Calculated properties

crystal & space group & functional & S-wave velocity of the polycrystalline material [km s⁻¹] & elastic-constant Debye temperature T_D [K] \\
\hline
Ca5TeSe4 & Immm & DFT (PBEsol) & 2.828 & 313.0 \\